First-principles data

* GaSeTeTl in R3m, rhombohedral, two-dimensional crystal, 2-layer slab: MACE-MPA-0+D3(BJ) (machine-learned potential) cleavage energy 0.4 J/m²
* β-MgCl2 in P-3m1, sheet, 4 layers: rev-vdW-DF2 cleavage energy 0.2 J/m²
* Cl₄MgZn in C2/m, monoclinic, two-dimensional crystal, 2-layer slab: SevenNet-0+D3(BJ) (machine-learned potential) cleavage energy 0.2 J/m²
* AlAsCuI in R3m, rhombohedral, two-dimensional crystal, 2-layer slab: PBE+D3(BJ) cleavage energy 0.5 J/m²